Within r2SCAN+rVV10, a single Ti adatom at an A step (with a square microfacet) of Al(111) (remark: this method missed its lab check on metal adatoms; one such structure, met by chance) is found to have an adsorption energy from the isolated gas-phase atom, surface-incorporated or rearranged configuration of -5.020 eV.
an isolated Ta adatom on monolayer WSe2 under 1.5% biaxial tensile strain was studied in r2SCAN+rVV10 (remark: this method missed its lab check on metal adatoms; one such structure, met by chance), where its adsorption energy from the isolated gas-phase atom, surface-incorporated or rearranged configuration equals -4.214 eV.